r²SCAN+D4+SOC predicts that KMg2Cd2Bi3 in R-3m has an atomic volume of 32 Å3/atom.

PBEsol on HSE06 bands + SOC predicts that SnSiGe2 in P-4m2 has an electron mobility averaged over all directions at room temperature of 3220 cm² V⁻¹ s⁻¹, an electron mobility in the ab plane at room temperature of 2932 cm² V⁻¹ s⁻¹, an electron mobility (∥ c, 300 K) of 3796 cm² V⁻¹ s⁻¹, a mean μ_e in the strained plane at room temperature of 2932 cm² V⁻¹ s⁻¹, an electron mobility perpendicular to the strained plane at room temperature of 3796 cm² V⁻¹ s⁻¹ and an isotropically averaged hole mobility (T = 300 K) of 3155 cm² V⁻¹ s⁻¹.